First-principles data

We ran r2SCAN on r2SCAN+rVV10 geometries on a surface Co atom (bonded to 9 Co, and to Mg of the adsorbate; level with the adsorbate-free surface's top heavy atom; one of 3 alike) beside reacted MgCp2 (split into C5H5Mg (on Co) and C5H5 (on Co)) on clean Co(0001) surface (surface coverage 1.19 nm⁻²) (remark: other products may be lower) and found that its ground-state Bader charge of Co is -0.32 e, its Bader charge on Co in the core-hole state, including the charge of the hole is -0.37 e, its on-site spin magnetic moment μs of Co (ground state, no core hole) is 1.77 Bohr magnetons and its local spin magnetic moment on Co in the core-hole state is 0.46 Bohr magnetons.